DFT results

r2SCAN+rVV10 run on bare Ru(0001) surface, full inhibitor layer of butanoic acid (bound by nPrCOOH → C4H7O2* + ½ H2), in-plane cell area 1.57 nm², areal density of 6.3 molecules/nm² finished: ⟨d(O–Ru)⟩ for bonds to the surface = 2.09 Å, average Bader charge on each molecule's largest adsorbed fragment = -0.59 e, dipole moment change per cell with respect to the uninhibited surface (positive end outward = positive) = 1.49 e Å
r2SCAN-D4//ωB97X-D3(BJ) run on gas-phase dissociative electron attachment e⁻ + GaCl3(OMe2) → GaCl2(OMe2) + Cl⁻ (remark: not checked against measurements) finished: Eth (thermochemical, 0 K) = 0.79 eV
LAK on r2SCAN geometries run on amorphous Ga₂O₃ (a-Ga₂O₃), O atom (bonded to 3 Ga; 2.79 Å from the defect) at interstitial H (charge -1; as a hydroxyl; nearest metals Ga at 2.4 Å, Ga at 2.6 Å, Ga at 2.7 Å, Ga at 2.8 Å and Ga at 2.9 Å) (remark: such values missed their lab check; a learned potential made the glass; metals trap two of the electrons, and in HSE06 such forms are almost never as stable as charge +1; includes a lasting rearrangement of the glass) finished: ¹⁷O QCC (C_Q) = 4.47 MHz
HSE06-D3(BJ)//r2SCAN+rVV10 run on AlN(101̄0) surface with every top-layer Al capped by one NH₂ and every top-layer N capped by one H, reaction N-H* + AlMe2(OiPr) → N-AlMe(OiPr)* + CH4 (first ligand exchange), periodic surface cell, 0.93 nm² (remark: r2SCAN+rVV10 missed its lab check on barriers; a higher saddle may lie on the way; other bonds change too) finished: activation barrier relative to the adsorbed state = 1.21 eV, TS energy vs. separated reactants = -0.65 eV, reverse reaction barrier relative to the adsorbed product state = 2.11 eV
r2SCAN on r2SCAN+rVV10 geometries run on amorphous HfO₂ surface at a coverage of 6.7 OH per nm², intact adsorbed CF3COOH, areal coverage of 0.84 per square nanometer (remark: one small patch, and a learned potential made the glass; at best metastable, as a reacted form is lower; a bond of the surface opens) finished: vacuum level with the adsorbate relative to that of the adsorbate-free surface = 0.42 eV
rev-vdW-DF2 on r2SCAN+rVV10 geometries run on one HF molecule on free-standing monolayer h-BN with a triangular nine-atom hole (six B and three N) whose 9 rim atoms each carry one H (remark: r2SCAN+rVV10 missed its lab check on the few such cases measured) finished: adsorption energy (in its physisorption well on the way in, negative if bound) = -0.520 eV, E_ads at the in-pore minimum (free-gas reference, negative if exothermic) = -0.52 eV, adsorption energy (in its physisorption well on the way out, negative if bound) = -0.410 eV
HSE run on interstitial molecular O₂ in amorphous InGaZnO₄ quenched at 270 K/ps, site next to a void, relaxing at q = 0 to triplet O₂ with no O–metal bonds, Fermi level at the CBM, referenced to gas-phase O₂ (remark: a learned potential made the glass; not checked against measurements, and a related check on crystals missed; without dispersion; one site in one model) finished: energy of formation for charge state 0 = 0.51 eV
transition-state theory on rev-vdW-DF2//r2SCAN+rVV10 run on otherwise clean Si (001)-2×1 surface with −1.5% in-plane lattice strain, reaction SiH2* → SiH* + H* (decomposition of an adsorbed fragment; the group's H moves to a surface Si atom that is two bonds from its site) bridging the two atoms of one dimer (Si and Si), periodic surface cell, 2.29 nm² (remark: r2SCAN+rVV10 missed its lab check on barriers; the path was followed in a higher electronic state) finished: log10 of k in 1/s for the activated step at a temperature of 400 °C = 6.0, log10 of k in 1/s for the activated step at a temperature of 600 °C = 7.6, log10 of k in 1/s for the activated step at a temperature of 800 °C = 8.6, log10 of k in 1/s for the activated step at a temperature of 1000 °C = 9.3
HSE run on O vacancy holding one H in amorphous In-Zn oxide (In:Zn = 1:3), 21 sampled electron trap sites, EF at the CBM (remark: a learned potential made the glass; not checked against measurements) finished: fraction of sites with stable charge state +1 = 100 %
r2SCAN ΔSCF on r2SCAN+rVV10 geometries run on bare (001) surface of C54-TiSi₂, N atom (bonded to 2 H, and to Si and Ti of the surface) of intact adsorbed NH2, areal coverage of 0.64 per square nanometer (remark: not checked against measurements; the thin slab distorts; the surface is metastable, as it has a lower form) finished: N 1s CLS relative to N coordinated to 3 H in an isolated NH₃ molecule, with the pre-adsorption surface work function added = -2.86 eV, initial-state N 1s binding energy shift (vs. N bound to 3 H in gaseous NH₃, work function of the adsorbate-free surface added) = 1.26 eV, final-state (FS) term of the N 1s CLS (ref. N bound to 3 H in NH₃ gas, adsorbate-free surface WF added) = -4.12 eV
harmonic transition-state theory on optB88-vdW//rev-vdW-DF2 run on surface step CH₃C(O)O* + O* → CH₂C(O)O* + OH* on the (211) face of iridium (remark: the same calculation in rev-vdW-DF2 missed its lab check on barriers) finished: log10 of the forward reaction rate per site in s⁻¹ at unit coverages and 200 °C = -9.7, log10 of the forward reaction rate per site in s⁻¹ at unit coverages and 300 °C = -6.0, log10 of the forward reaction rate per site in s⁻¹ at unit coverages and 400 °C = -3.4, log10 of the reverse rate constant in s⁻¹ at 300 °C, per site at unit coverages = 0.4
LDA on r2SCAN+rVV10 geometries run on substrate-free ZrO₂ film with a thickness of 8 cation layers, cut parallel to the (101) plane of the polar Pca21 crystal, c as the polar axis, uptake of 1 NH₃ per surface in a 37 Å² cell (remark: not checked against measurements; it may have no barrier to the lower form; sensitive to the arrangement of H; only metastable) finished: vacuum level of the positively polarized surface relative to the negatively polarized surface = -1.17 eV
ωB97M-V/SMD//B3LYP-D4 with no outer waters run on [Cu(CH₂N₅)₂(H₂O)₃]⁰(aq), square pyramidal, doublet, ligand bound by 2 ring N; ligand, in any protonation state: 5-aminotetrazolate finished: lowest Wiberg bond order from Cu to the ligand's ring N = 0.26, highest Wiberg bond order from Cu to the ligand's ring N = 0.27, smallest Wiberg bond order among the Cu–OH2 bonds = 0.07, max Wiberg BO for Cu–aqua bonds = 0.16
one-shot HSE06 on r2SCAN+rVV10 orbitals and geometries run on substrate-free Hf₀.₅Zr₀.₅O₂ film 2 cation layers thick, cut parallel to the (1̄11) plane of the monoclinic P21/c crystal, Hf/Zr alternating plane by plane, lateral cell relaxed, areas of the unrelaxed cut, unpassivated (remark: not checked against measurements) finished: surface formation energy (mean of both faces) = 0.98 J m⁻², total energy relative to the bulk m-phase (P21/c) = 671.4 meV per cation
binary-encounter-Bethe (BEB) theory on Hartree-Fock orbitals with an ωB97M-V threshold run on gaseous W(CO)2(NO), name: dicarbonyl(nitrosyl)tungsten (remark: not checked against measurements; Hartree-Fock's electronic state may differ from DFT's) finished: total electron-impact ionization cross section at 50 eV = 12.1 Å², total electron-impact ionization cross section at 70 eV = 13.2 Å², total electron-impact ionization cross section at 100 eV = 13.2 Å², total electron-impact ionization cross section at 200 eV = 11.1 Å², total electron-impact ionization cross section at 500 eV = 6.82 Å², total electron-impact ionization cross section at 1000 eV = 4.22 Å²
r2SCAN+rVV10 run on hydroxylated (101) face of α-cristobalite SiO₂ with 4.9 OH nm⁻² present as single silanols, gain peak (mostly the O-H stretch of OH bonded to Hf; the higher in wavenumber of 2 such) in the infrared difference spectrum (after less before, reacting groups only, field normal to the surface, 20 cm-1 line width) of the step Hf-O-H* + SiCl4 → Hf-O-SiCl3* + HCl (earlier: HfCl4 binds at O-H and loses Cl as HCl, then H2O replaces the grafted group's Cl with OH, releasing HCl (three times)), supercell cross-section 1.6 nm² (remark: not checked against measurements; the product may have lower forms) finished: increase in infrared intensity per cell (equivalent single line of the same height) = 6.5 km/mol
r2SCAN with HSE06 band edges run on zeta-diniobium pentoxide, interstitial Si, atoms exchanged with reservoirs of the pure elements (remark: a lower state may be missing; not checked against measurements) finished: energy of defect formation with the Fermi level at the gap centre = -6.38 eV, lowest-formation-energy charge state at midgap = 4 e
r²SCAN run on hexagonal lanthanum sesquioxide, vacancy on the O sublattice, on O bonded to 4 La at 2.39 Å on average, magnetization 0 μB per cell at charge +2 and 1 μB per cell at charge +1, not the lowest-energy form at charge +1 (remark: such energies were too low in their lab check) finished: vertical transition energy for radiative electron capture, initial charge state +2 = 0.20 eV, vertical electron photoionization energy of the defect in charge state +1 = 2.19 eV
RPBE//rev-vdW-DF2 run on reaction Co(cyclo[C(CHCH3)CHCHCHCH])(EtCp)* → Co(EtCp)* + cyclo[C(CHCH3)CHCHCHCH]* on Al/Co-terminated CoAl(110) (remark: no saddle, as the path falls straight to the products; the top lies below the separated reactants or products) finished: energy of the highest point on the proposed path relative to the adsorbed reactant = -0.47 eV
binary-encounter-Bethe (BEB) theory on Hartree-Fock orbitals with an ωB97M-V threshold run on gaseous MoEtCl3, name: trichloro(ethyl)molybdenum (remark: not checked against measurements; Hartree-Fock's electronic state may differ from DFT's) finished: maximum total electron ionization cross section σ_max = 18.6 Å², electron kinetic energy at the ionisation cross-section peak (E_peak) = 74 eV
r²SCAN run on body-centred cubic Mo(110) / F / body-centred cubic Mo(110) stack with F at 7.1 × 10¹⁴ cm⁻², layers listed bottom to top, close-packed directions aligned (remark: an idealized interface) finished: average Bader charge of F atoms in the interlayer = -0.77 e, d_min(F-Mo) = 2.08 Å
optB88-vdW//r2SCAN+rVV10 run on amorphous WO₃ slab with a surface OH density of 4.1 per nm², modeling the native oxide on tungsten, inhibitor layer of bis(dimethylamino)dimethylsilane (bound by SiMe2(NMe2)2 + 2 H* → SiC4H13N* + C2H7N), simulation cell cross-section 1.46 nm² (remark: r2SCAN+rVV10 missed its lab check on layers' densities and losses; one patch of a glass that a learned potential made; the first product reacted further) finished: areal density at saturation (limit: no sites left, or further molecules bound more than 1.1 eV less strongly than the first) = 2.0 molecules per nm²
RPBE on rescaled r2SCAN geometries run on copper [Fm3̄m], brittle cleavage along a (111) sheet of Cd solutes occupying Cu lattice sites, 1 Cd per 4 primitive in-plane unit cells (planar density 4.52 × 10¹⁴ cm⁻²), electrically neutral cell, fracture plane between layers initially 2.06 Å apart (remark: the same calculation in r2SCAN missed its lab check) finished: change in relaxed ideal work of fracture per Cd atom (energy at the new surface minus that in the bulk, negative if embrittling) = -0.92 eV, change in relaxed work of separation ΔW_sep/W_sep,0 relative to the pure crystal = -28.4 %
RPBE//rev-vdW-DF2 run on reaction Ti(CH3)2Cp2(g) + 7/2 [Al(N(CH3)2)3]2(g) → Al3Ti(s) + 2 Al(N(CH3)2)2(CH3)(g) + 2 AlCp(g) + 17 CH3NCH2(g) + 17/2 H2(g) (remark: this method missed its lab check, putting depositions too far uphill) finished: E_elec(products) − E_elec(reactants) = 23.61 eV, Gibbs free energy of reaction at 200 °C and 1 bar partial pressure of each gas = 1.03 eV, Gibbs free energy of reaction at 300 °C and 1 bar partial pressure of each gas = -2.97 eV, Gibbs free energy of reaction at 400 °C and 1 bar partial pressure of each gas = -6.97 eV